Compound	Symmetry	Method	Result
Pt4In3Al	I4/mmm	HSE06	N(E) within ~0.2 eV of EF 0.263 states/eV per atom
CsHfCl3	P63/mmc	MACE-MPA-0 (machine-learned potential)	elastic tensor component C44 11.08 GPa; polycrystalline Poisson's ratio ν (Hill average) 0.299; aggregate compressional wave velocity VP 2.810 km/s; polycrystalline shear wave velocity 1.506 km/s; Debye temperature ΘD from the average sound velocity 163.5 K